Computed values

DD-PBE0 on HSE06 geometries predicts that interstitial O in ferroelectric orthorhombic HfO2 (charge -1, spin 1/2, about C1 symmetry, nucleus: O with 1 O at 2.00 Å and 4 Hf at 2.07 to 2.88 Å, part of the defect and with the most spin) (remark: this charge is never the stable one; the electron may be partly the host's own) has an a_iso(¹⁷O) of -60.2 MHz, a ¹⁷O anisotropic HFCC A_aniso (A∥ = A_iso + 2A_aniso) of -89.5 MHz, a quadrupolar coupling constant χ of oxygen-17 of -8.15 MHz and a net spin within the atom's Voronoi cell of 0.543 electrons.

hybrid DFT (HSE06) gives a pair made of interstitial O and interstitial O in α-Al2O3 (charge +2, spin 1, about C1 symmetry, nucleus: O with 4 Al at 1.84 to 2.03 Å, 5.64 Å from the atom with the most spin) an a_iso(¹⁷O) of -9.64 MHz, a ¹⁷O anisotropic HFCC A_aniso (A∥ = A_iso + 2A_aniso) of -5.97 MHz, a quadrupolar coupling constant χ of oxygen-17 of 2.31 MHz, a η of 0.15, a net spin within the atom's Voronoi cell of 0.065 electrons and a s-orbital spin population in the atom's PAW sphere of 0.003 electrons.